First-principles data

Task: estimate the r2SCAN meta-GGA result for L21 Rh2MnAl.
Answer: net magnetization 0.0 μB per atom

Q: What does r²SCAN+rVV10 give for Li2Pd2H (P4/mmm)?
A: The net magnetization is 0.0 μB per atom.

Task: estimate the r²SCAN+rVV10 result for CoGa15Si8Te8 (C2).
Answer: net magnetization 0.0 μB per atom

Task: estimate the r²SCAN0 result for Sr23BeHf4O32 (Cm) (remark: without LO-TO splitting).
Answer: ω_max(Γ) 872 cm^-1

Task: estimate the r²SCANh result for Na15Ba12RhAs16 (Cm) (remark: the magnetic order is undecided).
Answer: net magnetization 0.0 μB per atom

Task: estimate the HSE06 hybrid DFT result for FeIrO4 (I41md).
Answer: theoretical direct band gap 0.71 eV

Task: estimate the DFT (PBEsol) result for LaNi3Cu2 (P6/mmm).
Answer: enthalpy of formation -0.2 eV atom⁻¹
Measurements on it find a formation enthalpy of -128.3 kJ/mol, or -0.2216 eV/atom (298 K).

Task: estimate the HSE06 hybrid DFT result for Sr3TiO5 (I4/mcm).
Answer: theoretical direct band gap 4.60 eV

Task: estimate the r²SCAN+rVV10 result for the cubic BZO(100) surface (atoms: as cut) (remark: from the mean of two faces 2.0 eV apart).
Answer: IE (semilocal DFT) 4.54 eV and E_vac − E_CBM (semilocal DFT) 0.81 eV

Q: What does r2SCAN meta-GGA give for Pd3CuZn4 (P4/mmm)?
A: The net magnetization is 0.0 μB per atom.

Q: What does r2SCAN meta-GGA give for TiOsCu (P63/mmc)?
A: The B0 is 238 GPa.

Task: estimate the RPBE result for the CaBe2Ge2-type LaNi2As2(112) surface.
Answer: DFT (RPBE) adsorption energy for O* -0.12 eV, adsorption energy of CO calculated with the RPBE functional -1.35 eV and E_ads(O) − E_ads(CO) (RPBE) 1.23 eV